Ge3Si6C [Cm], +3% uniaxial strain along [001]
functional: BEEF-vdW
volume: 20 Å^3/atom

MoPt6Zn [P4/mmm]
functional: r2SCAN
volume: 15 Å^3/atom

ZrAg2Ga [I4/mmm]
functional: OFR2
volume: 18 Å^3/atom

Sn2Pb2CGe3 [Pmm2]
functional: PET-OMat-S (machine-learned potential)
volume: 28 Å^3/atom